At the r2SCAN+rVV10 level, Ir_4 on α-cristobalite SiO$_2$(101) with 4.9 Cl/nm² (most favorable adsorption geometry found, cluster unreacted with the surface) (remark: this method missed its lab check; a much lower form may have been missed; rests on an intact structure that is metastable against reacting with the surface; the heaped form may be barely stable, or a saddle) shows an energy gain per atom on clustering of isolated adatoms (positive if clustering is favorable) of 2.13 eV, an E_(N−1) + E$_1$ − E$_N$ (adsorbed clusters and isolated adatom) of 3.42 eV, a formation energy per atom with respect to bulk metal of 3.85 eV, a mean adsorption energy per atom relative to free atoms (positive = exothermic) of 3.73 eV and a fragmentation energy, N → 2 + 2 atoms, both fragments adsorbed of 4.00 eV.
According to rev-vdW-DF2, a 5-atom Co cluster on bare MgO(100) (lowest form found, unreacted with the surface) (remark: the same calculation in r2SCAN+rVV10 missed its lab check; a cluster changed between flat and heaped in this method; the flat form isn't level) has an energy gain per atom on clustering of isolated adatoms (positive if clustering is favorable) of 1.64 eV, an E_(N−1) + E$_1$ − E$_N$ (adsorbed clusters and isolated adatom) of 1.88 eV, a formation energy per atom with respect to bulk metal of 2.22 eV, a mean adsorption energy per atom relative to free atoms (positive = exothermic) of 2.95 eV and a fragmentation energy, N → 3 + 2 atoms, both fragments adsorbed of 2.31 eV.
According to r2SCAN+rVV10, a 6-atom Cu cluster on Ru(0001), with a quarter layer of O in hcp hollows (2×2) (lowest form found, unreacted with the surface) (remark: this method missed its lab check; rests on an intact structure that is metastable against reacting with the surface; the slab's magnetism may be an artefact) has an energy gain per atom on clustering of isolated adatoms (positive if clustering is favorable) of 0.45 eV, an E_(N−1) + E$_1$ − E$_N$ (adsorbed clusters and isolated adatom) of 0.66 eV, a formation energy per atom with respect to bulk metal of 0.53 eV, a mean adsorption energy per atom relative to free atoms (positive = exothermic) of 3.61 eV, a fragmentation energy, N → 4 + 2 atoms, both fragments adsorbed of 0.74 eV and a fragmentation energy, N → 3 + 3 atoms, both fragments adsorbed of 0.43 eV.
At the rev-vdW-DF2 level, silver cluster (n = 3) on a bare InP(110) substrate (most favorable adsorption geometry found, cluster unreacted with the surface) (remark: the same calculation in r2SCAN+rVV10 missed its lab check) shows an energy gain per atom on clustering of isolated adatoms (positive if clustering is favorable) of 0.40 eV, an E_(N−1) + E$_1$ − E$_N$ (adsorbed clusters and isolated adatom) of 0.23 eV, a formation energy per atom with respect to bulk metal of 0.67 eV and a mean adsorption energy per atom relative to free atoms (positive = exothermic) of 2.10 eV.
According to PBEsol, a 4-atom Mg cluster on bare TiN(111), ending in Ti (lowest form found, unreacted with the surface) (remark: the same calculation in r2SCAN+rVV10 missed its lab check; the program warned about an electronic state; the slab's magnetism may be an artefact) has an energy gain per atom on clustering of isolated adatoms (positive if clustering is favorable) of 0.09 eV and an E_(N−1) + E$_1$ − E$_N$ (adsorbed clusters and isolated adatom) of 0.17 eV.
According to r2SCAN+rVV10, Nb_3 cluster adsorbed on Cu(111) (most favorable adsorption geometry found, cluster unreacted with the surface) (remark: this method missed its lab check) has an energy gain per atom on clustering of isolated adatoms (positive if clustering is favorable) of 1.52 eV, an E_(N−1) + E$_1$ − E$_N$ (adsorbed clusters and isolated adatom) of 2.20 eV, a formation energy per atom with respect to bulk metal of 1.82 eV and a mean adsorption energy per atom relative to free atoms (positive = exothermic) of 4.94 eV.
According to HSE06+D3(BJ)//r2SCAN+rVV10, Al2 cluster adsorbed on clean alpha-Al$_2$O$_3$(0001) (most favorable adsorption geometry found, cluster unreacted with the surface) (remark: the same calculation in r2SCAN+rVV10 missed its lab check) has an energy gain per atom on clustering of isolated adatoms (positive if clustering is favorable) of 0.08 eV, an E_(N−1) + E$_1$ − E$_N$ (adsorbed clusters and isolated adatom) of 0.16 eV and a mean adsorption energy per atom relative to free atoms (positive = exothermic) of 2.79 eV.
According to HSE06+D3(BJ)//r2SCAN+rVV10, Cu_4 on clean Si(100)-p(2×2) with buckled dimers (most favorable adsorption geometry found, cluster unreacted with the surface) (remark: the same calculation in r2SCAN+rVV10 missed its lab check; the program warned about an electronic state) has an energy gain per atom on clustering of isolated adatoms (positive if clustering is favorable) of 0.36 eV, a mean adsorption energy per atom relative to free atoms (positive = exothermic) of 3.22 eV and a fragmentation energy, N → 2 + 2 atoms, both fragments adsorbed of 0.73 eV.